First-principles data

NbS3SeW, two-dimensional crystal / DFT-LDA / electronic DOS in a window of about ±0.4 eV centered on the Fermi energy: 0.449 states/eV per atom
Au4Ni3 (I4/mmm, #139) / r²SCAN+rVV10 / electronic DOS in a window of about ±0.4 eV centered on the Fermi energy: 0.856 states/eV per atom / spin polarisation in the vicinity of the Fermi level: -2.89 % / maximum local spin moment: 0.749 μ_B
Ca2Cu3Ge (10-10) (P63/mmc, #194), 13.8 Å thick / r2SCAN meta-GGA / electronic DOS in a window of about ±0.2 eV centered on the Fermi energy: 0.484 states/eV per atom
La4PoTe3 (Pm-3m, #221), Vac_La^× defect (next to 2 Po and 4 Te), 32-atom supercell, referenced to the pure elements / r²SCAN+SOC (remark: doubtful: it includes the strain energy of another functional's geometry) / E_f: 1.30 eV
MgLa2CBi (P4/mmm), neutral Mg vacancy, 40-atom cell / r2SCAN meta-GGA (remark: doubtful) / electronic DOS in a window of about ±0.4 eV centered on the Fermi energy: 0.364 states/eV per atom
N2TaY (R-3m, #166), S_N defect, 1 in every 14 substituted / DFT (PBEsol) / energy of substitution: 1.90 eV
GePt2Si (010) (Pmc21, #26), 12.0 Å thick / r2SCAN meta-GGA / average nearest-neighbor distance: 2.424 Å / geometric slab thickness excluding atomic radii: 10.71 Å / shortest interatomic contact: 2.330 Å
CaO3Sn (R-3, #148), P_O defect, 1 in every 24 substituted / DFT (PBEsol) / net magnetic moment of the simulation cell (spin only): 1 μ_B / maximum local spin moment: 0.456 μ_B
Au4Si (110) (C2221, #20), 14.0 Å thick / mBEEF (remark: doubtful: it includes the strain energy of another functional's geometry) / surface energy γ: 0.77 J/m2
O7P2Sr2 (110) (C2/m, #12), 17.0 Å thick / HSE06 hybrid DFT / surface energy γ: 0.51 J/m2
AgAuIn (P3m1, #156), Pb_In defect (site 4 of 4), 1 in every 16 substituted / DFT-LDA (remark: doubtful: it includes the strain energy of another functional's geometry) / energy of substitution: 0.85 eV
In2NTi6 (10-10) (P-3m1, #164), 20.4 Å thick / PET-OMat-S (machine-learned potential) / surface energy γ: 1.45 J/m2
Li2RaSe4Sn (I-42m, #121) / PET-MAD-S 1.6 (machine-learned potential) / ΔE_f: -1.30 eV atom⁻¹
NbRu2Zr (Fm-3m, #225), Zr_Ru^× defect, calculated in a cell of 32 atoms / r2SCAN meta-GGA / mean outward NN displacement Δr around the defect: 0.021 Å / largest displacement magnitude among host-lattice atoms: 0.046 Å
Cd3Te4Zn (110) (Pmc21, #26), 8.6 Å thick / r2SCAN meta-GGA / ionization potential (IP): 5.54 eV
F2ORe (C2/m, #12), two-dimensional crystal, 1 monolayer / r²SCAN+rVV10 / ΔE_f: -1.95 eV atom⁻¹
As2BaSe6Te2 (P-1, #2) / DFT (PBEsol) / average volume per atom: 29.3 Å³/atom
HfSeH2 (R-3m), neutral H vacancy (10-fold site), 32-atom cell, from the pure elements / DFT-LDA (remark: doubtful: it includes the strain energy of another functional's geometry) / E_f: 0.85 eV
Al4AsGa3P6 (R3m, #160), Vac_Al^× defect (site 4 of 4), calculated in a cell of 42 atoms / optPBE-vdW (remark: doubtful: the moment doesn't fit the electron count, so bands are partly filled on this k-mesh) / net magnetic moment of the simulation cell (spin only): 1.787 μ_B / maximum local spin moment: 0.239 μ_B
Ir3Rh (P4/mmm, #123), Ir_Rh^× defect, 32-atom cell, Ir-rich growth conditions / DFT (PBEsol) / E_f: -0.03 eV
Al8Mo2Ti (Cm, #8), Fe_Mo defect (next to 12 Al), 1 in every 10 substituted / r2SCAN meta-GGA / electronic DOS in a window of about ±0.4 eV centered on the Fermi energy: 0.414 states/eV per atom / spin polarisation in the vicinity of the Fermi level: 0.51 % / net magnetic moment of the simulation cell (spin only): 2.252 μ_B / maximum local spin moment: 2.334 μ_B
Hf2MoIn (P4/mmm), (110) surface, 4.8 Å film / DFT (PBEsol) / electronic DOS in a window of about ±0.2 eV centered on the Fermi energy: 1.123 states/eV per atom
MoSi4TiW2 (Pmm2, #25), Cr_W defect (site 3 of 4), 1 in every 8 substituted / r²SCAN+SOC / electronic DOS in a window of about ±0.4 eV centered on the Fermi energy: 0.492 states/eV per atom
AgLaY4 (P4/mmm, #123), Pd_Ag defect, 1 in every 4 substituted / HSE06 hybrid DFT / energy of substitution: -1.21 eV